Simulation summary

We ran LDA (VWN) on Mn5Cr3Co4Ge4 in P-43m (remark: doubtful) and found that its net magnetization is 0.57 μB/atom.
We ran r2SCAN meta-GGA on a Te-for-As substitution (Te_As) in As₂Li₂Th in P-3m1 (substituted fraction x = 1/18) and found that its cell parameter a is 4.306 Å, its cell length c is 7.029 Å, its avg. dopant–NN distance (7 neighbors) is 2.965 Å and its change in average atomic volume is 0.780 %.
We ran r2SCAN meta-GGA on Ag₃Cu₅Fr₆Rb₂ in Fmmm and found that its mass per unit volume is 5.379 g/cc, its mean nearest-neighbor separation is 3.728 Å, its cell parameter a is 8.735 Å, its lattice parameter b is 12.29 Å, its cell length c is 24.74 Å and its average nearest-neighbor distance around Ag (CN = 8) is 3.782 Å.
We ran r2SCAN meta-GGA on a (100)-oriented film of Hg₅Mn₂ (≈10 Å thick, Hg → Cd substitution at the outermost Hg sites) (remark: doubtful) and found that its WF is 4.00 eV.